Calculated properties

BiSbTe3 (P2/m), Au on Sb's site, an ordered alloy by HSE06 (remark: this charge state isn't settled) -> distance from the Au atom to its nearest neighbour, Te (charge -2) 2.68 Å, displacement of the Au atom from the lattice site (charge -2) 1.33 Å
initially bare TiN(111), ending in Ti, then modified (N replaced by 3 Cl: 1.1 per nm²), recoil ejection of Cl from the surface, single recoil event of 5.44 eV, outermost Cl knocked outward at 0° to the surface normal, 3 Cl-Ti bonds to the substrate, 0.93 nm² supercell at 0 K by r²SCAN molecular dynamics -> gain in potential energy (at 9.78 fs) 0.74 eV, gain in potential energy (at 21.14 fs) 1.93 eV, gain in potential energy (at 34.5 fs) 2.92 eV, gain in potential energy (at 47.62 fs) 3.57 eV, gain in potential energy (at 64.46 fs) 4.10 eV, gain in potential energy (at 86.91 fs) 4.40 eV
4H-silicon carbide, F_i-Cl_C pair, at the h site of C, total magnetic moment 0 μ_B for q = 0 and 1 μ_B for q = -1, metastable configuration for q = 0 by HISS (remark: a lower electronic state was found; such values missed their lab check) -> vertical photoionization energy (electron release from charge -1) 1.10 eV, vertical emission energy if radiative (hole capture at charge -1) 2.58 eV
diffusion of the Mo vacancy along the coincidence interface of tetragonal MoSi2(110) with Ti-terminated TiN(111), matched at 4:9 surface cells, rotated by 0.1°, TiN strained by 0.9% and 0.6% by RPBE (remark: the same calculation in r2SCAN missed its lab check; an idealized interface) -> migration barrier (along [-111]) 3.85 eV, migration barrier (in the plane, perpendicular to [-111]) 3.85 eV, migration barrier in the easiest direction minus the bulk's -1.48 eV, migration barrier in the easiest direction minus the bulk's, plus the segregation energy -3.25 eV
HfF4(100) facet, reaction Hf* + F* + Hdmae(g) → Hf(dmae)* + HF(g) (dmae = 2-dimethylaminoethoxide) at a top Hf atom (originally bonded to 6 F), 1.52 nm² slab cell by rev-vdW-DF2//r²SCAN+rVV10 (remark: not checked against measurements) -> reaction energy of the ligand's uptake -1.01 eV
ferroelectric orthorhombic hafnia, Si_Hf-C_O pair, charge -1, spin 1/2, on the O site with 4 Hf at a mean 2.18 Å, about C1 symmetry, nucleus: O with 4 Hf at 2.11 to 2.29 Å, 2.75 Å from the atom with the most spin by HSE06 (remark: this charge is never the stable one; the electron may be partly the host's own; the sign means little, as η is near 1) -> quadrupole coupling eQVzz/h of ¹⁷O -1.01 MHz, field-gradient asymmetry η 0.92
bare Mo(110), surface Mo atom (bonded to 10 Mo, and to Zn of the adsorbate; level with the adsorbate-free surface's top heavy atom; one of 3 alike) beside intact adsorbed ZnMe2, coverage 0.89 per nm² by RPBE ΔSCF on r²SCAN+rVV10 geometries (remark: its lab check passed, but had no case like this; at best metastable, as a reacted form is lower) -> core-level Mo 3d5/2 binding energy (from the Fermi level, calibrated to one measured line) 227.65 eV, core-level Mo 3d5/2 binding-energy shift (relative to the substrate's own line) -0.24 eV
AlH(CH3)2* → AlH(CH3)* + CH3* on Al-terminated Al3Ti(110) with 3.6 N(CH3)2 nm⁻² preadsorbed, slab cell with a surface area of 1.4 nm² by harmonic transition-state theory on rev-vdW-DF2 (remark: this method missed its lab check on clean surfaces' barriers; the saddle has no imaginary mode on a rigid slab; the layer rearranges into a higher form than its reference, and a lower one may exist; any barrier to entering the layer is left out) -> log10 of the reaction probability per collision from the gas (300 °C, if the layer doesn't block it) 0.0
amorphous In-Ga-Zn oxide (In:Ga:Zn = 1:1:2), In atom (neighbours O at 2.11, 2.16 and 2.18 Å; H at 2.05 Å; nearest metal Zn at 2.78 Å; 1.63 Å from the defect) with the most spin in its sphere at an O vacancy holding one H (charge 0; as H on metal; the missing O was bonded to 1 In, 1 Ga and 2 Zn; nearest metals In at 1.6 Å, Zn at 2.3 Å, Zn at 2.4 Å, Ga at 2.4 Å and Ga at 3.5 Å) by HSE06 on r²SCAN geometries (remark: a learned potential made the glass; this form is never the stable one in HSE06) -> net s spin on the atom (in its PAW sphere) 0.142 electrons, net p spin on the atom (in its PAW sphere) 0.061 electrons, net d spin on the atom (in its PAW sphere) 0.008 electrons
Br-Ge(100) surface (2×1, 1 Br on each dimer atom), etch step (*Ge)GeBr3 + Cl2(g) → *GeCl + GeBr3Cl(g) (Cl2 breaking the last Ge-Ge back bond; once the site has reacted with 2 Br2), A_cell = 1.28 nm² by HSE06-D3(BJ)//r²SCAN+rVV10 (remark: not checked against measurements; includes the strain of a crowded layer; may include the relief of strain in an etched pit) -> reaction energy (from the separated reactants to the separated products) -3.28 eV
Ge(OH)F2–OSiH3 in an aqueous environment, pre-attack state, target bond denoted by the dash by B3LYP-D4/C-PCM -> Ge-O distance (bond to the leaving group) 1.727 Å
rock-salt AlN with 18.8% of the cations replaced by Mg and 6.25% of the N atoms removed for charge neutrality, zero stress, one Al39Mg9N45 special quasirandom structure (SQS) by HSE06 on r²SCAN+rVV10 geometries (remark: the same calculation in r2SCAN+rVV10 missed its lab check) -> energy relative to the wurtzite phase 140.3 meV per formula unit
inward diffusive transport of O at the mixed Ni–Si termination of NiSi(010), cell axes with b < a < c, weakest-bound atom of 10.4 O/nm² adsorbed (6 per cell), the other adatoms kept on the surface, from the most stable surface site into the most stable site within the top 2.15 Å by rev-vdW-DF2 (remark: not checked against measurements; a whole plane shifted sideways, so it may depend on the slab's size) -> overall barrier (without zero-point energy) 2.44 eV, zero-point correction to the barrier -0.03 eV, rate prefactor (300 °C) 7.3e+12 s⁻¹
amorphous In-Zn oxide (In:Zn = 5:1), In atom (bonded to 6 O at 2.07 to 2.29 Å), defect-free, quenched sample 6 by HSE06 on r²SCAN geometries (remark: such values missed their lab check, which had only other elements; a learned potential made the glass; the sign means little, as η is near 1) -> quadrupole coupling C_Q of ¹¹⁵In -263 MHz
β-ZrF4 (-111) surface, reaction Zr* + 4 F* + 4 SiH4(g) → Zr vacancy + ZrH4(g) + 4 SiH3F(g) at a top Zr atom (originally bonded to 6 F), 1.80 nm² slab cell by rev-vdW-DF2//r²SCAN+rVV10 (remark: r2SCAN+rVV10 missed its lab check on which materials etch) -> overall reaction energy per atom removed 7.18 eV
BP (F-43m) with Sn on 3.12% of the B sites (1.3×10²¹ cm⁻³), periodic array of neutral dopants, at the undoped r2SCAN lattice by r²SCAN (remark: the same calculation in HSE06 missed its lab check) -> change from spin-orbit coupling in the optical effective mass (undoped host with as many electrons in rigid bands) 0.0 %